We ran transition-state theory on r²SCAN+rVV10 (no better than guessing on published processes) on the initial uptake of HfCl4 after the inhibitor acetic acid (100 Pa; a full layer wherever it stays) on amorphous Si3N4 surface with 4.3 NH2 and 4.3 NH groups per nm², as against an amorphous SiO2 surface with 4.1 OH groups per nm² (p_precursor = 10 Pa) (remark: this method missed its lab check on sticking probabilities; first steps on ideal surfaces, not a film's selectivity; one patch of a glass that a learned potential made; the limits are for a further step that takes 1 s or no time; the slab has a lower form; this approach missed its lab check on selectivity; uptake on Si3N4 may be too high; uptake on SiO2 may be too low) and found that its lower limit of log10 of the uptake rate on Si3N4 over that on SiO2 at 150 °C is 0.0, its lower limit of log10 of the uptake rate on Si3N4 over that on SiO2 at 250 °C is -5.2, its upper end of the estimated range of log10 of the Si3N4-to-SiO2 uptake rate ratio at 150 °C is 2.5 and its upper end of the estimated range of log10 of the Si3N4-to-SiO2 uptake rate ratio at 250 °C is 2.9.